First-principles data

α-cristobalite SiO2 (101) with silanol number αOH = 4.9 nm⁻² (single silanols), W atom (in Cl3H2NW; bonded to N and 3 Cl, and to 2 O of the surface) of the adsorbed product of the step O-WCl4* + NH3 → O-WCl3(NH2)* + HCl (earlier: WCl5 binds at O-H and loses Cl as HCl), surface concentration Γ = 0.61 nm⁻²; r²SCAN ΔSCF on r²SCAN+rVV10 geometries (remark: not checked against measurements; the product may have lower forms; about the mean of a spin-split line; less sure for a transition metal in a compound); core-level W 4f7/2 binding-energy shift (relative to W bonded to 6 F in gaseous WF6): -5.25 eV; initial-state part of the W 4f7/2 shift (relative to W bonded to 6 F in gaseous WF6): -3.47 eV; final-state (screening) part of the W 4f7/2 shift (relative to W bonded to 6 F in gaseous WF6): -1.78 eV
F_i defect in amorphous In-Ga-Zn oxide, cation ratio In:Ga:Zn = 1:1:2, site where it relaxes to a fluoride ion in the -1 charge state, F coordinated to two In (2.19, 2.20 Å) and one Zn (2.27 Å), Fermi level at the CBM, referenced to ½F2; DFT (r2SCAN) (remark: a learned potential made the glass; not checked against measurements; one site in one model); formation energy (charge -1): -3.47 eV
diamond(001)-2×1 with H on all other surface sites, reaction NH2* → NH* + H* (decomposition of an adsorbed fragment; the group's H moves to a surface C atom that is bonded to its site) at the two atoms of one dimer (C-NH2 and bare C), 1.01 nm² slab cell; rev-vdW-DF2//r²SCAN+rVV10 (remark: not checked against measurements); reaction energy: -0.33 eV
4H-SiC, Ge–O complex (GeSi–OC), 4H polytype, charge +2, on the C site with 4 Si at 1.88 to 1.90 Å and the Si site with 4 C at 1.89 to 1.90 Å, atom: O with 3 Si at 1.94 Å and 1 Ge at 2.24 Å, part of the defect; DFT (r2SCAN); Bader charge of O (ground state): -1.61 e
bilayer of GaSe-type In2SSe (S-In-In-Se from the bottom) in AbbA BaaB stacking, sites labeled bottom to top, uppercase for anions and lowercase for cations; r²SCAN+rVV10 (remark: not checked against measurements); valence band maximum relative to the vacuum above (at 0.19 of the way from Γ to K): -6.017 eV; share of the valence band maximum on layer 1 from the bottom: 59 %; share of the valence band maximum on layer 2 from the bottom: 41 %; conduction band minimum relative to the vacuum above (at Γ): -4.348 eV; share of the conduction band minimum on layer 1 from the bottom: 37 %; share of the conduction band minimum on layer 2 from the bottom: 63 %
the gas-phase protolysis Ta(CH3O)2F3 + CH3OH → Ta(CH3O)3F2 + HF; ωB97X-D3(BJ); Ta-F distance (reacting bond in the first reactant): 1.92 Å; Ta-F Mayer bond order (reacting bond in the first reactant): 0.92; Hirshfeld charge on the Ta in the first reactant: 0.94 e; H-O distance (reacting bond in the second reactant): 0.96 Å; H-O Mayer bond order (reacting bond in the second reactant): 0.98
α-Al2O3 (R-3c), Rh on Al's site, charge -3, spin 1/2, about C1 symmetry, nucleus: O with 3 Al at 1.79 to 1.86 Å and 1 Rh at 2.12 Å, 2.12 Å from the atom with the most spin; hybrid DFT (HSE06) (remark: this charge is never the stable one); net p spin on the atom (in its PAW sphere): 0.040 electrons
aniline adsorbed on hydroxylated MgO(111), with 13.1 bridging OH per nm², not dissociated, surface concentration 1.09E14 cm-2; RPBE-D3//r²SCAN+rVV10 (remark: not checked against measurements); adsorption energy (negative if bound): -0.73 eV
the reactant complex of the gas-phase abstraction W(CH3)6 + Cl → W(CH2)(CH3)5 + HCl, doublet; ωB97M-V//ωB97X-D3(BJ) (remark: not checked against measurements); enthalpy at 298 K relative to the separated reactants: -31.0 kJ/mol
post-reactive complex for RuH2Cl2 + AlH3 → RuH3Cl + AlH2Cl (ligand exchange, gas phase), spin multiplicity 3; ωB97X-D3(BJ); entropy at 298 K and 1 bar relative to the separated reactants: -143.1 J/(mol K); Ru-Al distance (additional bond between the two reactants): 2.41 Å; Ru-Al Mayer bond order (additional bond between the two reactants): 0.59; Ru-H distance (additional bond between the two reactants): 1.83 Å; Ru-H Mayer bond order (additional bond between the two reactants): 0.41; total Hirshfeld charge on the first reactant's atoms: -0.13 e
a shorted capacitor of polar (Pca21) Hf0.5Zr0.5O2 (001) between N-ended TiN(111) electrodes, 8 cation planes thick, ordered alloy, rock-salt TiN strained to fit the film, abrupt single-domain model, polarization counted from cubic fluorite, with 1/2 O added for each outermost cation at its top interface, polarized away from the top interface, planes counted from the interface that the polarization points away from; r²SCAN+rVV10 (remark: not checked against measurements; an electrode reconstructed); mean cation Bader charge in cation plane 7: 2.67 e; mean cation Bader charge in cation plane 8: 2.60 e
reaction Ru(CH2CHCH2)2(cod)* → Ru(CH2CHCH2)2* + cod* on Ru(0001) precovered with 10.1 H per nm², 1.59 nm² cell, cod: 1,5-cyclooctadiene; optB88-vdW//rev-vdW-DF2 (remark: the same calculation in rev-vdW-DF2 missed its lab check on clean surfaces' barriers; the search may have missed a lower arrangement of the layer; DFT didn't follow the whole path; the clean surface's value is doubtful; it binds differently on the clean surface); energy of the transition state less that on the clean surface, both relative to the gas: 0.31 eV
clean RuO2(110) surface, ordered monolayer of the thiol C4H10S (R-SH → RS* + H*, R = butyl, H* on a surface anion), 2.55 molecules/nm², 1 per cell; r²SCAN+rVV10 on rev-vdW-DF2 geometries (remark: not checked against measurements; r2SCAN+rVV10's magnetism here may be an artefact; without spin, though the layer may be magnetic); reaction energy per molecule (from the uncoated surface and the gas, negative if favourable): -2.82 eV
aqueous Si-Si cleavage reaction between HF and the SiF3-SiH2OH cluster model of silicon, 3 additional explicit H₂O, etchant at 1 mol L⁻¹, associative reaction path; PBE0-D3(BJ)/SMD//B3LYP-D4 (remark: this method missed its lab check); Gibbs energy barrier at 25 °C (largest rise from the reactants or any minimum reached first, even off the path): 99.8 kJ/mol; log10 of the Eyring rate per bond in s⁻¹ (25 °C, 1 mol/L of etchant): -4.7
I2/D0_23-ZrAl3(110) (Al-terminated); r²SCAN+rVV10//rev-vdW-DF2 (remark: the same calculation in rev-vdW-DF2 missed its lab check; some starts fell apart, so it may be short-lived); adsorption energy (negative if bound): -1.59 eV; formation energy (against HI(g) and H2(g)): -1.49 eV
zinc-doped SiGe (F-43m) with a dopant concentration of 7.3×10²⁰ atoms/cm³ (3.12% of the germanium replaced), ordered alloy supercell, periodic charge-neutral doping, pristine r2SCAN lattice constants, SOC not included; HSE06 on r²SCAN geometries (remark: not checked against measurements); Fermi level below the valence band edge (undoped host with as many holes in rigid bands): 0.446 eV; density of states at the Fermi level (undoped host with as many holes in rigid bands): 5.4e+21 per eV per cm³
a-InGaZnO (In:Ga:Zn = 2:1:3), O atom (neighbours Zn at 2.01 Å (which has 4 O), In at 2.13 Å (5 O), In at 2.16 Å (5 O), In at 2.23 Å (5 O); 2.6 Å from the defect) at an O vacancy holding two H (charge 0; as two H on metals; the missing O was bonded to 3 In and 1 Zn; nearest metals In at 2.0 Å, In at 2.1 Å, Zn at 2.5 Å, In at 2.6 Å and Zn at 3.2 Å); DFT (r2SCAN) (remark: not checked against measurements; a learned potential made the glass; with the core hole its sign may differ); initial-state O 1s binding-energy shift (relative to its element's mean in the defect-free film): 0.35 eV; initial-state O 1s binding-energy shift (relative to the same atom without the defect): 0.33 eV
a-Ga-Zn-O (cation ratio Ga:Zn = 1:5), O atom (neighbours Zn at 1.95 Å (which has 3 O), Zn at 1.97 Å (4 O), Zn at 2.02 Å (4 O), Zn at 2.02 Å (4 O); 2.99 Å from the defect) at an O vacancy (charge 0; the missing O was bonded to 2 Ga and 1 Zn; nearest metals Ga at 1.5 Å, Ga at 1.5 Å, Zn at 2.1 Å, Zn at 3.0 Å and Zn at 3.4 Å); DFT (r2SCAN) (remark: such values missed their lab check; a learned potential made the glass); quadrupole coupling C_Q of ¹⁷O: 2.68 MHz; field-gradient asymmetry η: 0.55
α-Ga2O3 (R-3c) with Zr on 3.12% of the Ga sites (1.3×10²¹ cm⁻³), periodic array of neutral dopants, at the undoped r2SCAN lattice, no spin-orbit coupling; LAK on r²SCAN geometries (remark: the same calculation in HSE06 missed its lab check); calculated change in the band gap on doping (between the host-like band edges): 0.129 eV
antiferrodistortive SrTiO3, Co-for-Ti substitution (CoTi), net charge +1, spin quantum number 1, approx. C1 local symmetry; PBEsol on HSE06 geometries (remark: a lower, rearranged state exists; some of the distortion may be the host's own); net spin on all the Co atoms: 1.21 electrons; net spin on all the O atoms: 0.80 electrons; net spin on all the Sr atoms: 0.02 electrons; net spin on all the Ti atoms: -0.03 electrons
the aqueous cleavage of the Si-N bond of SiF3-N(CH3)2 (a cluster model of SiCN) by OH⁻, 3 further explicit waters, etchant at 1 mol/L, associative path; DLPNO-CCSD(T)/CBS//B3LYP-D4 plus ωB97M-V/SMD solvation (remark: this method missed its lab check); Gibbs energy of the third intermediate relative to the separated reactants (adduct, 25 °C): -76.5 kJ/mol; Gibbs energy of the product complex relative to the separated reactants (25 °C): -113.4 kJ/mol
one In atom replacing an N atom in the topmost plane of the TiN(100) surface, In does not stay on-site when relaxed; rev-vdW-DF2 (remark: this method missed its lab check on pure metals; run without spin, though it may be magnetic); substitution energy (In taken from gaseous InH3 minus 3/2 H2, N returned to gaseous NH3 minus 3/2 H2): 0.37 eV
gaseous RuBr2, name: ruthenium dibromide; binary-encounter-Bethe (BEB) theory on Hartree-Fock orbitals with an ωB97M-V threshold (remark: not checked against measurements); total electron-impact ionization cross section at 10 eV: 0.00367 Å²; total electron-impact ionization cross section at 12 eV: 0.453 Å²
Co(0001) with 1.2×10¹⁴ F/cm² on its terrace, etch step *CoF + *F → CoF2(g) (the Co is an adatom, and takes F from the terrace), lateral cell area of 0.84 nm²; r²SCAN+rVV10 (remark: not checked against measurements; the initial surface has a lower form; the open-shell product is less sure); reaction energy (to the separated products): 2.77 eV